We ran DFT (r2SCAN) on S on O's site in monoclinic ZrO2 [P21/c] (on the O site with 3 Zr neighbours at a mean 2.09 Å, net spin 0 μB at charge +4 and 1 μB at charge +3) (remark: it has rearranged away from the named sites; one charge is never the lowest (negative U); this method missed its lab check) and found that its charge-state transition level (+4/+3) referenced to the VBM is 1.33 eV and its charge-state transition level (+4/+3) under the CBM is 2.82 eV.
We ran DD-RSH-CAM on Mo incorporated on the Sn sublattice in alpha-stannous oxide (remark: an unsure finite-size correction; less sure for a partly filled d or f shell; a charge may not be stable; the host's gap may be too wide; this method missed its lab check) and found that its charge-state transition level (+1/0) referenced to the VBM is 0.05 eV and its charge-state transition level (+1/0) under the CBM is 0.45 eV.
We ran hybrid DFT (HSE06) on interstitial Li inside the layer in free-standing monolayer 2H-MoTe2 (remark: the defect holds the carrier little better than the perfect sheet does; such values missed their lab check) and found that its charge-state transition level (-1/-2) referenced to the VBM is 1.84 eV, its charge-state transition level (-1/-2) under the CBM is -0.27 eV and its charge-state transition energy E(-1/-2) on the absolute vacuum scale is -3.37 eV.
When Hf on Be's site in wurtzite BeO [P63mc] is calculated with DD-RSH-CAM (remark: spin-orbit coupling matters here, and is left out; less sure for a partly filled d or f shell; the host's gap may be too wide), the charge-state transition level (-1/-3) referenced to the VBM is 9.74 eV, the charge-state transition level (-1/-3) under the CBM is 1.93 eV, the charge-state transition level (-3/-4) referenced to the VBM is 9.84 eV and the charge-state transition level (-3/-4) under the CBM is 1.83 eV.
We ran r²SCAN+rVV10 on interstitial Ga inside the layer of free-standing monolayer GaS (remark: such values missed their lab check) and found that its charge-state transition level (+2/+1) referenced to the VBM is -0.90 eV, its charge-state transition level (+2/+1) under the CBM is 3.70 eV and its charge-state transition energy E(+2/+1) on the absolute vacuum scale is -7.39 eV.
When a substitutional nitrogen impurity (N_O) in an amorphous oxide of In and Zn in the atomic ratio 1:2 (site: O, original coordination: 4 In (2.11, 2.13, 2.26, 2.32 Å)) is calculated with hybrid DFT (HSE06) (remark: a learned potential made the glass; not checked against measurements, and a related check on crystals missed; one site in one model; includes a lasting rearrangement of the glass), the charge-state transition level (+1/-1) referenced to the VBM is 1.46 eV.
We ran DD-RSH-CAM on an interstitial Fe atom in B4 zinc(II) oxide (remark: a lower state may be missing; less sure for a partly filled d or f shell; the host's gap may be too wide; this method missed its lab check) and found that its charge-state transition level (+3/+2) referenced to the VBM is 2.26 eV and its charge-state transition level (+3/+2) under the CBM is 1.68 eV.
We ran r²SCAN+rVV10 + spin-orbit coupling on Al on N's site in free-standing monolayer h-BN (remark: the same atoms are lower as another defect; such values missed their lab check) and found that its charge-state transition level (+1/0) referenced to the VBM is 0.97 eV, its charge-state transition energy E(+1/0) on the absolute vacuum scale is -5.07 eV, its charge-state transition level (0/-1) referenced to the VBM is 3.77 eV and its charge-state transition energy E(0/-1) on the absolute vacuum scale is -2.27 eV.
We ran DD-r²SCAN on Cr on In's site in bixbyite In2O3 [Ia-3] (on the In site with 6 O neighbours at a mean 2.19 Å, net spin 1 μB at charge +2 and 2 μB at charge +1) and found that its charge-state transition level (+2/+1) referenced to the VBM is 0.78 eV and its charge-state transition level (+2/+1) under the CBM is 2.74 eV.
When substitutional Rh in cubic diamond (carbon) is calculated with DD-RSH-CAM (remark: less sure for a partly filled d or f shell), the charge-state transition level (+1/0) referenced to the VBM is 3.12 eV, the charge-state transition level (+1/0) under the CBM is 2.44 eV, the charge-state transition level (0/-1) referenced to the VBM is 4.38 eV and the charge-state transition level (0/-1) under the CBM is 1.17 eV.
When C incorporated on the As sublattice in arsenic(III) selenide (As2Se3) [C2/m] (Wyckoff position 4i, 3-fold coordinated by Se, average bond length 2.47 Å) is calculated with G0W0@r²SCAN + r²SCAN+rVV10 relaxation energies (remark: not converged with the cell's size; not checked against measurements), the charge-state transition level (+1/-1) referenced to the VBM is 0.75 eV.
We ran r²SCAN+rVV10 with HSE06 band edges on Cu on W's site in 2H-WSe2 [P63/mmc] (remark: less sure for a partly filled d or f shell; a charge may not be stable; this method missed its lab check) and found that its charge-state transition level (+1/0) referenced to the VBM is 0.07 eV and its charge-state transition level (+1/0) under the CBM is 1.44 eV.
When an extra H atom on the surface of free-standing puckered monolayer GeSe is calculated with hybrid DFT (HSE06) (remark: such values missed their lab check), the charge-state transition level (+1/-1) referenced to the VBM is 0.99 eV, the charge-state transition level (+1/-1) under the CBM is 0.92 eV and the charge-state transition energy E(+1/-1) on the absolute vacuum scale is -4.12 eV.
When Ge incorporated on the Hf sublattice in ordered Hf0.5Zr0.5O2 [P-1] (atomically ordered alloy) is calculated with DD-RSH-CAM, the charge-state transition level (0/-2) referenced to the VBM is 4.55 eV and the charge-state transition level (0/-2) under the CBM is 1.96 eV.
When Ru incorporated on the Sb sublattice in tellurantimony (antimony tritelluride) is calculated with HSE06 + a hydrogenic model with r²SCAN's band mass (remark: an unsure finite-size correction; spin-orbit coupling matters here, and is left out; less sure for a partly filled d or f shell; this method missed its lab check), the charge-state transition level (0/-1) referenced to the VBM is 0.00 eV and the charge-state transition level (0/-1) under the CBM is 0.43 eV.
When a substitutional nitrogen impurity (N_O) in an amorphous oxide of In and Ga in the atomic ratio 1:2 (at an O position whose bonds measured 1.94 and 1.97 Å to Ga and 2.19 Å to In before the defect was introduced) is calculated with DFT (r2SCAN) (remark: a learned potential made the glass; not checked against measurements, and a related check on crystals missed; one site in one model), the charge-state transition level (+1/-1) referenced to the VBM is 1.09 eV.
We ran r²SCAN with HSE06 band edges on interstitial N in alpha-AlF3 [R-3c] (remark: a lower state may be missing; the host's gap may be too narrow) and found that its charge-state transition level (+1/0) referenced to the VBM is 2.97 eV, its charge-state transition level (+1/0) under the CBM is 7.54 eV, its charge-state transition level (0/-1) referenced to the VBM is 7.06 eV and its charge-state transition level (0/-1) under the CBM is 3.46 eV.
We ran hybrid DFT (HSE06) on Mg on Sn's site in free-standing monolayer 1T-SnS2 (remark: the same atoms are lower as another defect; such values missed their lab check) and found that its charge-state transition level (+1/0) referenced to the VBM is 0.51 eV, its charge-state transition level (+1/0) under the CBM is 2.01 eV and its charge-state transition energy E(+1/0) on the absolute vacuum scale is -6.93 eV.
We ran DD-r²SCAN on Ni incorporated on the Al sublattice in α-aluminium oxide [R-3c] (minimum-energy configuration at every charge state) (remark: not checked against measurements) and found that its charge-state transition level (+1/0) referenced to the VBM is 1.99 eV, its dε(+1/0)/dP, referenced to the VBM is 11 meV/GPa and its pressure coefficient of E_C − ε(+1/0) is 39 meV/GPa.
When B incorporated on the Ga sublattice in alpha-gallia is calculated with DD-RSH-CAM (remark: the carriers may be the host's own; a charge may not be stable; the host's gap may be too wide), the charge-state transition level (+4/+3) referenced to the VBM is 1.49 eV and the charge-state transition level (+4/+3) under the CBM is 4.41 eV.
When an interstitial Ag atom in rutile stannic oxide [P4_2/mnm] is calculated with HSE06 + a hydrogenic model with r²SCAN's band mass (remark: a lower state may be missing; less sure for a partly filled d or f shell; the host's gap may be too narrow; this method missed its lab check), the charge-state transition level (+1/0) referenced to the VBM is 2.84 eV and the charge-state transition level (+1/0) under the CBM is 0.03 eV.
We ran r²SCAN with HSE06 band edges + a polaron self-interaction correction on Ga incorporated on the Si sublattice in α-silicon nitride (Wyckoff position 6c, coordinated by 4 N at an average distance of 1.73 Å) (remark: the host's gap may be too narrow; this method missed its lab check) and found that its charge-state transition level (0/-1) referenced to the VBM is 1.14 eV and its charge-state transition level (0/-1) under the CBM is 4.99 eV.
When a Ga-site vacancy in CuAu-I ordered In0.5Ga0.5As [P-4m2] (total magnetic moment 1 μB for q = -2 and 0 μB for q = -3) is calculated with hybrid DFT (HSE06), the charge-state transition level (-2/-3) referenced to the VBM is 0.56 eV and the charge-state transition level (-2/-3) under the CBM is 0.07 eV.
When an interstitial Ta atom in disilicon dinitride oxide (Si2ON2) [Cmc2_1] is calculated with DD-RSH-CAM (remark: a lower state may be missing; spin-orbit coupling matters here, and is left out; less sure for a partly filled d or f shell; the host's gap may be too wide; this method missed its lab check), the charge-state transition level (0/-1) referenced to the VBM is 5.36 eV, the charge-state transition level (0/-1) under the CBM is 2.75 eV, the charge-state transition level (-1/-2) referenced to the VBM is 6.57 eV, the charge-state transition level (-1/-2) under the CBM is 1.53 eV, the charge-state transition level (-2/-3) referenced to the VBM is 7.38 eV and the charge-state transition level (-2/-3) under the CBM is 0.72 eV.
We ran HISS on an As–Se defect pair (As_{Si}–Se_{Si}) in diamond cubic silicon [Fd-3m] (total magnetic moment 0 μB for q = +1 and 1 μB for q = 0) (remark: this method missed its lab check) and found that its charge-state transition level (+1/0) referenced to the VBM is 1.29 eV and its charge-state transition level (+1/0) under the CBM is 0.13 eV.
When C incorporated on the Hf sublattice in baddeleyite-type hafnium dioxide is calculated with DD-RSH-CAM (remark: a charge may not be stable; the carriers may be the host's own), the charge-state transition level (+4/+3) referenced to the VBM is 0.11 eV and the charge-state transition level (+4/+3) under the CBM is 6.68 eV.
We ran DD-RSH-CAM on an interstitial Si atom in ordered Sc0.125Al0.875N [Cm] (atomically ordered alloy) (remark: a lower state may be missing; not converged with the cell's size; this method missed its lab check) and found that its charge-state transition level (-1/-2) referenced to the VBM is 4.78 eV and its charge-state transition level (-1/-2) under the CBM is 1.23 eV.
We ran G0W0@r²SCAN + r²SCAN relaxation energies on an interstitial Ta atom in cubic boron arsenide [F-43m] (remark: a lower state may be missing; spin-orbit coupling matters here, and is left out; less sure for a partly filled d or f shell; a charge may not be stable; not converged with the cell's size; not checked against measurements) and found that its charge-state transition level (+2/+1) referenced to the VBM is 0.24 eV.
We ran r²SCAN with HSE06 band edges on Sb incorporated on the Ga sublattice in ordered Ga0.125Al0.875N [Cm] (atomically ordered alloy) (remark: an unsure finite-size correction; a charge may not be stable; the host's gap may be too narrow) and found that its charge-state transition level (+2/+1) referenced to the VBM is 3.12 eV and its charge-state transition level (+2/+1) under the CBM is 2.11 eV.
When Be incorporated on the C sublattice in beta-silicon carbide is calculated with r²SCAN with HSE06 band edges (remark: a charge may not be stable), the charge-state transition level (+2/+1) referenced to the VBM is 1.06 eV and the charge-state transition level (+2/+1) under the CBM is 1.17 eV.
We ran DFT (r2SCAN) on Sc incorporated on the La sublattice in hexagonal lanthanum(III) oxide [P-3m1] (minimum-energy configuration at every charge state) (remark: one charge would lose its carrier to a band; not checked against measurements) and found that its charge-state transition level (+1/0) referenced to the VBM is -0.04 eV, its dε(+1/0)/dP, referenced to the VBM is -11 meV/GPa and its pressure coefficient of E_C − ε(+1/0) is 12 meV/GPa.
When an interstitial Ir atom in wurtzite gallium(III) nitride [P6_3mc] (total magnetic moment 0 μB for q = +1 and 1 μB for q = 0) is calculated with hybrid DFT (HSE06), the charge-state transition level (+1/0) referenced to the VBM is 2.24 eV and the charge-state transition level (+1/0) under the CBM is 0.98 eV.